DFT results

CeCoFeP2 (I-4m2) by PBEsol+SOC (remark: doubtful: the cell and its end members may not have kept one structure) -> energy of mixing from CeFe2P2 and CeCo2P2 in the I4/mmm structure 14.12 meV/atom